First-principles data

HSE06 predicts that Bi2FeCrO6 (R3) (remark: with spin-orbit coupling) has a ΔE vs. competing phases of 52 meV per atom.

revTPSS predicts that Ag2ZnSiTe4 (I-42m) has a formation enthalpy of 0.0 eV/atom.

r²SCAN, Reuss's bound at 300 K predicts that ScAl3O6 (C2/m) has a B_R (300 K, r2SCAN) of 96.5 GPa.

r²SCAN+U gives BaCu2O4 (Fmmm) a volumetric mass density of 4.98 g/cm³ and a ΔE vs. competing phases of 5 meV per atom.

vdW-DF-cx predicts that rhenium sulfide selenide (ReSeS) (P-1) has a formation enthalpy of -0.5 eV/atom.

r²SCAN, with independent particles gives Sr2AuSi3 (Fddd) an imaginary part of the film's refractive index at 365 nm of 2.28 and a film n at 365 nm of 2.86.

r²SCAN+rVV10 predicts that CuPt2O3 (Cccm) has a magnetic moment of 0.0 μ_B/atom.

r²SCAN+D4 predicts that AuSb4Te7 (P-3m1) has a magnetic moment of 0.0 μ_B/atom.